First-principles data

Task: estimate the r²SCAN result for Ni6Co2Ti3Sc [Cm] (remark: doubtful: the cells may be in different spin or electronic states, so their differences needn't come from the stated change).
Answer: mixing enthalpy with respect to R3m ScTi3Co8 and R3m ScTi3Ni8 4.147 meV atom⁻¹